Calculated properties

Compound & Space group & Method & Remark & Result \\
\hline
Cu2ZrAl & P63/mmc & r2SCAN meta-GGA & - & elastic constant (C11) 245 GPa; elastic constant (C12) 91.1 GPa; elastic constant (C13) 84.8 GPa; elastic constant (C33) 241 GPa; elastic constant (C44) 73.8 GPa \\
CuRuO₃F & P1̄ & r2SCAN meta-GGA & - & elastic constant (C24) 24.0 GPa; elastic constant (C25) -9.4 GPa; elastic constant (C26) -50.9 GPa; elastic constant (C34) 42.0 GPa; elastic constant (C35) 23.0 GPa; elastic constant (C36) -2.8 GPa \\
Ti₂MoP₂ & P4/mbm & r2SCAN meta-GGA & - & elastic constant (C11) 322 GPa; elastic constant (C12) 95.2 GPa; elastic constant (C13) 124 GPa; elastic constant (C33) 290 GPa; elastic constant (C44) 120 GPa; elastic constant (C66) 104 GPa \\
HgSe & Pm-3n & r²SCAN+rVV10 & elastically unstable & elastic constant (C11) 53.4 GPa; elastic constant (C12) 28.3 GPa; elastic constant (C44) -1.9 GPa \\
beta-SrSi₂ & I4₁/amd & r2SCAN meta-GGA & - & elastic constant (C11) 93.4 GPa; elastic constant (C12) 35.1 GPa; elastic constant (C13) 27.3 GPa; elastic constant (C33) 166 GPa; elastic constant (C44) 41.5 GPa; elastic constant (C66) 45.0 GPa \\
PrVO4 & P21/c & r2SCAN meta-GGA & - & elastic constant (C11) 225 GPa; elastic constant (C12) 54.3 GPa; elastic constant (C13) 66.5 GPa; elastic constant (C22) 207 GPa; elastic constant (C23) 73.5 GPa; elastic constant (C33) 179 GPa \\
ScZr₅P₆ & C2/m & r2SCAN meta-GGA & - & elastic constant (C44) 113 GPa; elastic constant (C55) 113 GPa; elastic constant (C66) 83.2 GPa; elastic constant (C15) -40.8 GPa; elastic constant (C25) 40.6 GPa; elastic constant (C35) 0.3 GPa \\
Sr₂NiN₂ & I4/mmm & r2SCAN meta-GGA & - & elastic constant (C11) 133 GPa; elastic constant (C12) 42.9 GPa; elastic constant (C13) 42.0 GPa; elastic constant (C33) 179 GPa; elastic constant (C44) 27.3 GPa; elastic constant (C66) 54.5 GPa \\
Ta₂MnNi₉ & P4/mmm & r2SCAN meta-GGA & - & elastic constant (C11) 321 GPa; elastic constant (C12) 170 GPa; elastic constant (C13) 171 GPa; elastic constant (C33) 307 GPa; elastic constant (C44) 133 GPa; elastic constant (C66) 131 GPa \\
Y8GeAs3Te4 & R-3m & r²SCAN+rVV10 & - & elastic constant (C11) 135 GPa; elastic constant (C12) 35.6 GPa; elastic constant (C13) 50.5 GPa; elastic constant (C33) 116 GPa; elastic constant (C44) 61.6 GPa; elastic constant (C14) -20.9 GPa \\
K₂CdCr₂O₈·2H₂O & P1̄ & r2SCAN meta-GGA & - & elastic constant (C24) 10.6 GPa; elastic constant (C25) 1.4 GPa; elastic constant (C26) 9.2 GPa; elastic constant (C34) 4.9 GPa; elastic constant (C35) -5.2 GPa; elastic constant (C36) -0.2 GPa \\
La2O2(O2) & Immm & r2SCAN meta-GGA & - & elastic constant (C44) 4.4 GPa; elastic constant (C55) 43.8 GPa; elastic constant (C66) 47.9 GPa \\
NiCu₃ & Pmmn & r2SCAN meta-GGA & - & elastic constant (C11) 317 GPa; elastic constant (C12) 114 GPa; elastic constant (C13) 103 GPa; elastic constant (C22) 254 GPa; elastic constant (C23) 167 GPa; elastic constant (C33) 271 GPa \\
Ba₁₂Zn₆Al & Im3̄ & r2SCAN meta-GGA & - & elastic constant (C11) 23.1 GPa; elastic constant (C12) 9.5 GPa; elastic constant (C44) 7.7 GPa \\
ordered ZrGa₀.₅Al₂.₅ & Pbam & r2SCAN meta-GGA & - & elastic constant (C44) 76.1 GPa; elastic constant (C55) 75.9 GPa; elastic constant (C66) 61.6 GPa \\
C₁₈H₁₀CuN₄O₄ & P1̄ & r²SCAN+rVV10 & - & elastic constant (C11) 27.8 GPa; elastic constant (C12) 10.7 GPa; elastic constant (C13) 15.4 GPa; elastic constant (C22) 49.0 GPa; elastic constant (C23) 14.6 GPa; elastic constant (C33) 54.2 GPa \\
Zr6BCl14 & Cmce & r2SCAN meta-GGA & - & elastic constant (C11) 49.7 GPa; elastic constant (C12) 8.4 GPa; elastic constant (C13) 17.6 GPa; elastic constant (C22) 38.0 GPa; elastic constant (C23) 19.2 GPa; elastic constant (C33) 42.7 GPa \\
WCo6Al5 & Cmmm & r2SCAN meta-GGA & - & elastic constant (C11) 369 GPa; elastic constant (C12) 64.2 GPa; elastic constant (C13) 141 GPa; elastic constant (C22) 366 GPa; elastic constant (C23) 137 GPa; elastic constant (C33) 287 GPa \\
Cr5Se8 & C2/m & r2SCAN meta-GGA & - & elastic constant (C11) 74.9 GPa; elastic constant (C12) 38.1 GPa; elastic constant (C13) 35.7 GPa; elastic constant (C22) 112 GPa; elastic constant (C23) 38.9 GPa; elastic constant (C33) 117 GPa \\
ScZrNi₂ & Amm2 & r2SCAN meta-GGA & - & elastic constant (C11) 173 GPa; elastic constant (C12) 99.2 GPa; elastic constant (C13) 115 GPa; elastic constant (C22) 142 GPa; elastic constant (C23) 104 GPa; elastic constant (C33) 174 GPa \\
YPt3Ga2 & P63/mmc & r2SCAN meta-GGA & - & elastic constant (C11) 263 GPa; elastic constant (C12) 145 GPa; elastic constant (C13) 102 GPa; elastic constant (C33) 192 GPa; elastic constant (C44) 59.9 GPa \\
Ba₂InSe₄ & P2₁/m & r²SCAN+rVV10 & - & elastic constant (C46) -1.5 GPa \\
SrNiGa₄ & Cmcm & r2SCAN meta-GGA & - & elastic constant (C44) 43.1 GPa; elastic constant (C55) 59.8 GPa; elastic constant (C66) 44.2 GPa \\
Y₂Ni₃Cu₄ & Fmmm & r2SCAN meta-GGA & elastically unstable & elastic constant (C11) 208 GPa; elastic constant (C12) 98.2 GPa; elastic constant (C13) 66.7 GPa; elastic constant (C22) 186 GPa; elastic constant (C23) 79.3 GPa; elastic constant (C33) 226 GPa \\